First-principles data

epsilon-Lu$_2$S$_3$, at 600 K
functional: r2SCAN meta-GGA
ω at 50% κ$_{ph}$ accumulation (100 nm grains): 50 cm⁻¹
ω at 90% κ$_{ph}$ accumulation (100 nm grains): 120 cm⁻¹

Ba2Pd(PO4)2 in C2/m, at 600 K
functional: r2SCAN meta-GGA
ω at 50% κ$_{ph}$ accumulation (100 nm grains): 53 cm⁻¹
ω at 90% κ$_{ph}$ accumulation (100 nm grains): 314 cm⁻¹

MgNbOsAl in F$\bar{4}$3m, cubic, at 300 K
functional: r2SCAN meta-GGA
ω at 50% κ$_{ph}$ accumulation (100 nm grains): 95 cm⁻¹
ω at 90% κ$_{ph}$ accumulation (100 nm grains): 209 cm⁻¹

Mn$_2$TiS$_4$ in Imma, orthorhombic, at 300 K
functional: r2SCAN meta-GGA
ω at 50% κ$_{ph}$ accumulation (100 nm grains): 52 cm⁻¹
ω at 90% κ$_{ph}$ accumulation (100 nm grains): 153 cm⁻¹

Cs$_2$Li$_2$ThTe$_4$ in C2/m, monoclinic, at 300 K
functional: r2SCAN+rVV10
ω at 50% κ$_{ph}$ accumulation (100 nm grains): 36 cm⁻¹
ω at 90% κ$_{ph}$ accumulation (100 nm grains): 84 cm⁻¹

MgGa$_2$S$_4$ in R$\bar{3}$m, rhombohedral, at 600 K
functional: r2SCAN+rVV10
ω at 50% κ$_{ph}$ accumulation (100 nm grains): 87 cm⁻¹
ω at 90% κ$_{ph}$ accumulation (100 nm grains): 141 cm⁻¹

grandidierite MgAl$_3$SiO$_6$(BO$_3$), at 600 K
functional: r2SCAN meta-GGA
ω at 50% κ$_{ph}$ accumulation (100 nm grains): 112 cm⁻¹
ω at 90% κ$_{ph}$ accumulation (100 nm grains): 343 cm⁻¹

CaScAlSiO$_6$ in P2$_1$/c, monoclinic, at 600 K
functional: r2SCAN meta-GGA
ω at 50% κ$_{ph}$ accumulation (100 nm grains): 97 cm⁻¹
ω at 90% κ$_{ph}$ accumulation (100 nm grains): 346 cm⁻¹

CsIn$_5$S$_8$ in C2/m, monoclinic, at 300 K
functional: r2SCAN meta-GGA
ω at 50% κ$_{ph}$ accumulation (100 nm grains): 57 cm⁻¹
ω at 90% κ$_{ph}$ accumulation (100 nm grains): 206 cm⁻¹

Ba$_4$ZrN$_4$ in P$\bar{1}$, triclinic, at 300 K
functional: r2SCAN meta-GGA
ω at 50% κ$_{ph}$ accumulation (100 nm grains): 43 cm⁻¹
ω at 90% κ$_{ph}$ accumulation (100 nm grains): 338 cm⁻¹

Mg$_3$CdSe$_4$ in P$\bar{4}$3m, cubic, at 300 K
functional: r2SCAN+rVV10
ω at 50% κ$_{ph}$ accumulation (100 nm grains): 59 cm⁻¹
ω at 90% κ$_{ph}$ accumulation (100 nm grains): 125 cm⁻¹

CuGa$_5$Se$_8$ in P$\bar{4}$2m, tetragonal, at 300 K
functional: r2SCAN meta-GGA
ω at 50% κ$_{ph}$ accumulation (100 nm grains): 49 cm⁻¹
ω at 90% κ$_{ph}$ accumulation (100 nm grains): 92 cm⁻¹